First-principles data

Task: estimate the ωB97M-V/SMD//B3LYP-D4 result for the reaction of H3O⁺(aq) with the low-k SiOCH model cluster Si(CH3)3-OSiH3 that hydrolyzes the Si–O bond (direct mechanism with no adduct intermediate, 3 additional explicit waters, etchant concentration 1 mol/L) (remark: this method missed its lab check; the change with temperature is unreliable; probably too high, as the hydronium must stay beside the bond).
Answer: ΔG‡(80 °C, largest rise from reactants or any earlier minimum) 102.2 kJ mol⁻¹, log10 k (Eyring, per bond, k in s⁻¹, 80 °C, 1 M etchant) -2.2, ΔG‡(160 °C, largest rise from reactants or any earlier minimum) 114.8 kJ mol⁻¹ and log10 k (Eyring, per bond, k in s⁻¹, 160 °C, 1 M etchant) -0.9

Task: estimate the ωB97M-V/SMD//B3LYP-D4 result for the breaking of the Si–H bond in SiHF2-H by aqueous HF2⁻ (explicit solvation by 3 further H2O, 1 mol dm⁻³ etchant, by an associative mechanism) (remark: this method missed its lab check; the change with temperature is unreliable).
Answer: ΔG‡(80 °C, largest rise from reactants or any earlier minimum) 42.2 kJ mol⁻¹ and log10 k (Eyring, per bond, k in s⁻¹, 80 °C, 1 M etchant) 6.6

Q: What does ωB97M-V/SMD//B3LYP-D4 give for the cleavage of the germanium–hydrogen bond by aqueous F⁻ in germanium modeled as a Ge(GeH3)2F–H cluster (explicit solvation by 3 further H2O, 1 mol dm⁻³ etchant, by an associative mechanism) (remark: this method missed its lab check; the change with temperature is unreliable; ωB97M-V's barriers for Ge and SiGe are far above those from measured etch rates)?
A: The ΔG‡(80 °C, largest rise from reactants or any earlier minimum) is 170.4 kJ mol⁻¹ and the log10 k (Eyring, per bond, k in s⁻¹, 80 °C, 1 M etchant) is -12.3.

Q: What does ωB97M-V/SMD//B3LYP-D4 give for the aqueous cleavage of the Ge-Si bond of Ge(OSiH3)3-SiH3 (a cluster model of SiGe under its native oxide) by HF (3 further explicit waters, etchant at 1 mol/L, direct path with no adduct) (remark: this method missed its lab check; the change with temperature is unreliable; ωB97M-V's barriers for Ge and SiGe are far above those from measured etch rates)?
A: The ΔG‡(80 °C, largest rise from reactants or any earlier minimum) is 206.0 kJ mol⁻¹ and the log10 k (Eyring, per bond, k in s⁻¹, 80 °C, 1 M etchant) is -17.6.